DFT results

According to rev-vdW-DF2//r2SCAN+rVV10, the reaction MoOCl4 → MoOCl3* + Cl* (dissociative adsorption) on bare Ru(0001) (1.01 nm² cell) (remark: not checked against measurements) has a reaction energy (from the separated reactants to the product, at the best site found) of -5.06 eV. According to rev-vdW-DF2//r2SCAN+rVV10, the reaction O-SiH2(NEt2)* → O-SiH3* + EtN=CHMe (β-hydride elimination; following O-H* + SiH2(NEt2)2 → O-SiH2(NEt2)* + HNEt2; the grafted Si is bonded to one O of the surface) on amorphous SiO2 with 4.1 OH per nm² (1.45 nm² cell) (remark: not checked against measurements; one patch of a glass that a learned potential made) has a reaction energy (to the separated products) of 2.06 eV, a reaction energy (to the adsorbed products, before desorption) of 1.22 eV and a desorption energy of the gaseous product of 0.83 eV. At the RPBE//r2SCAN+rVV10 level, the etch step (*Si)3Si• + F2(g) → (*Si)3SiF + F(g) (the dangling bond taking F from F2) on Si(111) with a single hydrogen atom chemisorbed on each first-layer silicon atom (A<sub>cell</sub> = 1.15 nm²) (remark: not checked against measurements; other bonds change too) shows a reaction energy (from the separated reactants to the separated products) of -3.64 eV, a reaction energy (from the separated reactants to the adsorbed products, before desorption) of -6.61 eV and a desorption energy of the gaseous product of 2.96 eV. According to RPBE//r2SCAN+rVV10, the etch step *MoI3 + *I → MoI4(g) (the Mo is an adatom, and takes I from the terrace) on Mo(110) + 3.6 I nm⁻² (terrace) (1.12 nm² slab cell) (remark: not checked against measurements; the open-shell product is less sure) has a reaction energy (to the separated products) of 3.79 eV and a desorption energy of the gaseous product of 3.87 eV. At the r2SCAN+rVV10 level, the reaction Mo(cht)(CO)3 → Mo(cht)(CO)2* + CO* (Mo(cht)(CO)3 = tricarbonyl(cycloheptatriene)molybdenum) on bare Cu(111) slab (in-plane cell area 0.88 nm²) (remark: not checked against measurements) shows a reaction energy (from the separated reactants to the adsorbed products, with the surface annealed) of -2.00 eV. At the r2SCAN+rVV10//rev-vdW-DF2 level, the reaction MoOCl4* + Si* → MoOCl3* + SiCl* on Mo/Si-terminated tetragonal MoSi2(110) (remark: this method puts whole depositions too far uphill) shows a reaction energy (each species adsorbed separately) of -0.43 eV. According to RPBE//rev-vdW-DF2, the reaction MoNF* → MoN* + F* on Mo/N-terminated β-Mo2N(001) (remark: this method puts whole depositions too far uphill) has a reaction energy (each species adsorbed separately) of 0.84 eV. At the optB88-vdW//r2SCAN+rVV10 level, the reaction [C2H3O2]* + MoO2Br2 → Br* + [C2H3O2]MoO2Br* at a full inhibitor layer of acetic acid (bound by AcOH + OH* → C2H3O2* + H2O; 5.4 per nm²) on amorphous Al2O3 with 7.2 OH per nm² (1.11 nm² cell) (remark: not checked against measurements; a chelated product may be lower; includes a rearrangement of the surface; one patch of a glass that a learned potential made; other bonds change too; the reference layer relaxed to a lower form; the slab has a lower form) shows a reaction energy (from the separated reactants to the adsorbed products) of 0.24 eV. According to HSE06-D3(BJ)//r2SCAN+rVV10, the reaction Ru(dmbd)(CO)3 → Ru(dmbd)(CO)2* + CO (Ru(dmbd)(CO)3 = tricarbonyl(2,3-dimethylbutadiene)ruthenium) at a full inhibitor layer of acetic acid (bound by AcOH + NH2* → C2H3O2* + NH3; 4.3 per nm²) on amorphous Si<sub>3</sub>N<sub>4</sub> with surface densities of 4.3 NH<sub>2</sub> and 4.3 NH per nm² (in-plane cell area 1.16 nm²) (remark: not checked against measurements; its edge-sharing tetrahedra may be unusually reactive; one patch of a glass that a learned potential made; the slab has a lower form) has a reaction energy (from the separated reactants to the separated products) of 1.93 eV. According to r2SCAN+rVV10//rev-vdW-DF2, CH<sub>3</sub>C(CH<sub>3</sub>)NCCH<sub>2</sub>* dissociation into CH<sub>3</sub>C(CH<sub>3</sub>)NC* and CH<sub>2</sub>* on the Ni/Si-terminated NiSi(111) surface (remark: not checked against measurements) has a reaction energy (each species adsorbed separately) of -0.32 eV. At the PBE0-D3(BJ) on r2SCAN+rVV10 geometries level, the reaction Si-O + NH3 → Si-NH2 + H-O of one molecule with one Si-O bond in amorphous Si<sub>4</sub>O<sub>5</sub>N<sub>2</sub> network (one bond chosen as representative, 1.62 Å long, coordination 3 O + 1 N at the attacked Si and 2 Si at the leaving O, angle at that O 124°) (remark: the same calculation in r2SCAN+rVV10 missed its lab check on reaction energies; a learned potential made the glass; other bonds change too; the attacked bond doesn't fully break) shows a reaction energy (from the free gas and the empty glass, negative if favourable) of 1.36 eV. At the r2SCAN+rVV10 level, the reaction MoF6 → MoF5* + F* at a full inhibitor layer of 3-hexyne (bound by hexyne → C6H9* + ½ H2; 2.8 per nm²) on bare (100) face of TiN (in-plane cell area 1.78 nm²) (remark: not checked against measurements; its electronic state is in doubt) shows a reaction energy (from the separated reactants to the adsorbed products) of -3.75 eV. At the optB88-vdW//rev-vdW-DF2 level, the reaction Hhfac* → hfac* + H* on Rh(211) (Hhfac: hexafluoroacetylacetone (enol), hfac: hexafluoroacetylacetonate) (remark: not checked against measurements) shows a reaction energy (each species adsorbed separately) of -0.12 eV. At the rev-vdW-DF2//r2SCAN+rVV10 level, the reaction SiH2* → SiH* + H* (decomposition of an adsorbed fragment; the group's H moves to a surface Si atom that is bonded to its site) bridging neighbouring atoms of two dimers in one row (Ge and Ge) on clean Si(001)-(2×1) apart from the reaction site (in-plane supercell area 2.36 nm²) (remark: not checked against measurements) shows a reaction energy (to the product, at the best site found) of -0.65 eV. At the rev-vdW-DF2//r2SCAN+rVV10 level, the reaction HfCl4 → HfCl3* + Cl* on bare amorphous HfO2 (1.19 nm² cell) (remark: not checked against measurements; one patch of a glass that a learned potential made; other bonds change too) shows a reaction energy (from the separated reactants to the adsorbed products) of -3.43 eV.